Simulation summary

We ran r²SCAN on Pd$_2$SrZn [R-3m, No. 166] and found that its elastic stiffness C11 is 126 GPa, its elastic stiffness C12 is 46.4 GPa, its elastic stiffness C13 is 27.6 GPa, its elastic stiffness C33 is 85.0 GPa, its elastic stiffness C44 is 16.0 GPa and its elastic stiffness C14 is 3.2 GPa. When Al$_2$Ni$_5$Si [Pbam, No. 55] is calculated with r²SCAN, the elastic stiffness C11 is 353 GPa, the elastic stiffness C12 is 103 GPa, the elastic stiffness C13 is 135 GPa, the elastic stiffness C22 is 323 GPa, the elastic stiffness C23 is 167 GPa and the elastic stiffness C33 is 295 GPa. When GeP$_2$Sr$_2$ [P2$_1$/c, No. 14] is calculated with r2SCAN+rVV10, the elastic stiffness C46 is -6.7 GPa. When Cu$_2$HK$_3$O$_{14}$P$_4$ [P-1, No. 2] is calculated with r²SCAN, the elastic stiffness C45 is -5.0 GPa, the elastic stiffness C46 is 1.3 GPa and the elastic stiffness C56 is -6.8 GPa. When SrSeO4 [I41/a] is calculated with r²SCAN, the elastic stiffness C16 is -18.4 GPa. When Ca$_2$P$_7$Ru$_{12}$ [P-6, No. 174] is calculated with r²SCAN, the elastic stiffness C11 is 342 GPa, the elastic stiffness C12 is 193 GPa, the elastic stiffness C13 is 152 GPa, the elastic stiffness C33 is 315 GPa and the elastic stiffness C44 is 130 GPa. We ran r2SCAN+rVV10 on C$_4$Cl$_{17}$Gd$_{10}$ [P-1, No. 2] and found that its elastic stiffness C45 is 4.6 GPa, its elastic stiffness C46 is 2.0 GPa and its elastic stiffness C56 is -0.4 GPa. When Mg$_6$Sr$_2$Zn [C2/m, No. 12] is calculated with r²SCAN, the elastic stiffness C11 is 58.1 GPa, the elastic stiffness C12 is 13.8 GPa, the elastic stiffness C13 is 22.3 GPa, the elastic stiffness C22 is 47.5 GPa, the elastic stiffness C23 is 25.8 GPa and the elastic stiffness C33 is 44.9 GPa. We ran r²SCAN on Cu$_2$La$_2$O$_5$ [P-1, No. 2] and found that its elastic stiffness C45 is -2.9 GPa, its elastic stiffness C46 is 7.0 GPa and its elastic stiffness C56 is -2.5 GPa. We ran r²SCAN on AlO$_4$P [C2, No. 5] and found that its elastic stiffness C44 is 10.2 GPa, its elastic stiffness C55 is 35.7 GPa, its elastic stiffness C66 is 24.4 GPa, its elastic stiffness C15 is -10.5 GPa, its elastic stiffness C25 is 5.8 GPa and its elastic stiffness C35 is -4.8 GPa. We ran r²SCAN on InZr4S8 [F-43m] and found that its elastic stiffness C11 is 78.1 GPa, its elastic stiffness C12 is 36.4 GPa and its elastic stiffness C44 is 24.5 GPa. When Ca$_2$CoO$_6$Zr [P2$_1$/c, No. 14] is calculated with r2SCAN+U, the elastic stiffness C44 is 99.6 GPa, the elastic stiffness C55 is 83.2 GPa, the elastic stiffness C66 is 95.8 GPa, the elastic stiffness C15 is -0.5 GPa, the elastic stiffness C25 is 3.4 GPa and the elastic stiffness C35 is -3.1 GPa. When Cs4PtP2S8 [P-1] is calculated with r2SCAN+rVV10, the elastic stiffness C44 is 8.4 GPa, the elastic stiffness C55 is 7.6 GPa, the elastic stiffness C66 is 6.6 GPa, the elastic stiffness C14 is -1.6 GPa, the elastic stiffness C15 is 0.4 GPa and the elastic stiffness C16 is -3.6 GPa. We ran r²SCAN on MoNiP$_2$Sr [I-4m2, No. 119] and found that its elastic stiffness C11 is 189 GPa, its elastic stiffness C12 is 68.0 GPa, its elastic stiffness C13 is 51.6 GPa, its elastic stiffness C33 is 104 GPa, its elastic stiffness C44 is 26.0 GPa and its elastic stiffness C66 is 80.2 GPa. We ran r²SCAN on In$_2$MoO$_8$Sn [Cmmm, No. 65] and found that its elastic stiffness C44 is 59.4 GPa, its elastic stiffness C55 is 102 GPa and its elastic stiffness C66 is 28.4 GPa. We ran r²SCAN on CrP [Pnma, No. 62] and found that its elastic stiffness C44 is 68.2 GPa, its elastic stiffness C55 is 148 GPa and its elastic stiffness C66 is 125 GPa. We ran r²SCAN on Cs$_4$H$_{10}$Mg$_3$ [Cmce, No. 64] and found that its elastic stiffness C11 is 43.8 GPa, its elastic stiffness C12 is 10.5 GPa, its elastic stiffness C13 is 7.4 GPa, its elastic stiffness C22 is 39.2 GPa, its elastic stiffness C23 is 11.4 GPa and its elastic stiffness C33 is 44.0 GPa. We ran r2SCAN+rVV10 on Li2In2SiSe6 [Cc] and found that its elastic stiffness C11 is 53.5 GPa, its elastic stiffness C12 is 21.6 GPa, its elastic stiffness C13 is 15.6 GPa, its elastic stiffness C22 is 40.1 GPa, its elastic stiffness C23 is 14.7 GPa and its elastic stiffness C33 is 61.6 GPa. We ran r²SCAN on AuGeAs [C2] and found that its elastic stiffness C11 is 79.7 GPa, its elastic stiffness C12 is 52.4 GPa, its elastic stiffness C13 is 67.8 GPa, its elastic stiffness C22 is 208 GPa, its elastic stiffness C23 is 64.7 GPa and its elastic stiffness C33 is 152 GPa. When Ca$_2$CoO$_6$Rh [P-1, No. 2] is calculated with r2SCAN+U, the elastic stiffness C24 is 20.7 GPa, the elastic stiffness C25 is 3.0 GPa, the elastic stiffness C26 is 17.7 GPa, the elastic stiffness C34 is 4.1 GPa, the elastic stiffness C35 is 13.7 GPa and the elastic stiffness C36 is 21.4 GPa. We ran r²SCAN on Ni4Zn3In [R-3m] (remark: elastically unstable) and found that its elastic stiffness C11 is 258 GPa, its elastic stiffness C12 is 121 GPa, its elastic stiffness C13 is 104 GPa, its elastic stiffness C33 is 241 GPa, its elastic stiffness C44 is 33.5 GPa and its elastic stiffness C14 is -51.3 GPa. When Rh$_{12}$ScZr$_3$ [P4/mmm, No. 123] is calculated with r²SCAN, the elastic stiffness C11 is 325 GPa, the elastic stiffness C12 is 172 GPa, the elastic stiffness C13 is 172 GPa, the elastic stiffness C33 is 323 GPa, the elastic stiffness C44 is 145 GPa and the elastic stiffness C66 is 145 GPa. We ran r²SCAN on Bi$_3$O$_{12}$Sr$_5$ [P-1, No. 2] and found that its elastic stiffness C45 is -1.8 GPa, its elastic stiffness C46 is -2.5 GPa and its elastic stiffness C56 is 1.9 GPa. When Te$_6$TiZr$_2$ [C2/m, No. 12] is calculated with r2SCAN+rVV10, the elastic stiffness C44 is 22.3 GPa, the elastic stiffness C55 is 16.2 GPa, the elastic stiffness C66 is 21.9 GPa, the elastic stiffness C15 is 3.3 GPa, the elastic stiffness C25 is 4.6 GPa and the elastic stiffness C35 is 11.4 GPa. When Au$_2$Ca$_3$Ga$_7$ [R-3m, No. 166] is calculated with r²SCAN, the elastic stiffness C11 is 112 GPa, the elastic stiffness C12 is 40.7 GPa, the elastic stiffness C13 is 45.9 GPa, the elastic stiffness C33 is 133 GPa, the elastic stiffness C44 is 32.7 GPa and the elastic stiffness C14 is -6.3 GPa. When AgGaO$_4$Si [I-4, No. 82] is calculated with r²SCAN, the elastic stiffness C16 is 0.3 GPa. When LuMoO4 [C2/c] is calculated with r2SCAN+U, the elastic stiffness C11 is 296 GPa, the elastic stiffness C12 is 96.7 GPa, the elastic stiffness C13 is 150 GPa, the elastic stiffness C22 is 257 GPa, the elastic stiffness C23 is 117 GPa and the elastic stiffness C33 is 320 GPa. We ran r²SCAN on Hf5ZrC4 [C2/m] and found that its elastic stiffness C44 is 53.1 GPa, its elastic stiffness C55 is 97.2 GPa, its elastic stiffness C66 is 122 GPa, its elastic stiffness C15 is -5.0 GPa, its elastic stiffness C25 is 0.1 GPa and its elastic stiffness C35 is -5.7 GPa. When NiTh [Pnma, No. 62] is calculated with r²SCAN, the elastic stiffness C44 is 37.1 GPa, the elastic stiffness C55 is 13.9 GPa and the elastic stiffness C66 is 14.9 GPa. When Ga$_9$Rh$_2$ [Pc, No. 7] is calculated with r²SCAN, the elastic stiffness C46 is -8.3 GPa. When Ga$_2$SiY$_2$ [C2/m, No. 12] is calculated with r²SCAN, the elastic stiffness C44 is 71.5 GPa, the elastic stiffness C55 is 51.8 GPa, the elastic stiffness C66 is 55.7 GPa, the elastic stiffness C15 is -10.5 GPa, the elastic stiffness C25 is 0.8 GPa and the elastic stiffness C35 is -20.1 GPa. We ran r2SCAN+rVV10 on CH5PO3N2 [P-1] and found that its elastic stiffness C11 is 84.4 GPa, its elastic stiffness C12 is 16.0 GPa, its elastic stiffness C13 is 19.8 GPa, its elastic stiffness C22 is 110 GPa, its elastic stiffness C23 is 11.0 GPa and its elastic stiffness C33 is 40.4 GPa.